| Crystal | Functional | Remark | Γ_hop per path in the easiest direction at 25 °C [s⁻¹] | Γ_hop per path in the easiest direction at 100 °C [s⁻¹] | Γ_hop per path in the easiest direction at 250 °C [s⁻¹] | Γ_hop per path in the easiest direction at 400 °C [s⁻¹] |
|---|---|---|---|---|---|---|
| isolated Zn atom on a single MoSe2 layer | transition-state theory on r²SCAN+rVV10 | this method missed its lab check on barriers; only a scale, as the barrier is under 3 kT | 3.4e+11 | 4.1e+11 | 5.1e+11 | 5.7e+11 |